Formula  Case  Method  Nearest surface Si distance from adsorbate Ti [angstrom]  d_max(Ti-Cl) within the adsorbate [angstrom]
adsorbed TiCl₄ on the Si-terminated (111) surface of C54-phase TiSi₂ at a preadsorbed Si coverage of 8.8 atoms nm⁻²  1.36 nm² cell  rev-vdW-DF2  2.87  2.23